LaPt2B2C (space group I4/mmm), (001) surface, ending in half a plane of Pt over B by DFT-r2SCAN => work function 4.4 eV